First-principles data

| crystal | case | method | remark | d(F_ads–Mo_surf), shortest [angstrom] | d_max(Mo-F) within the adsorbate [angstrom] |
|---|---|---|---|---|---|
| MoF6 adsorbed on Mo(321) precovered with 10.8 F per nm² | 1.11 nm² cell | rev-vdW-DF2 | it may split as it lands | 2.38 | 2.06 |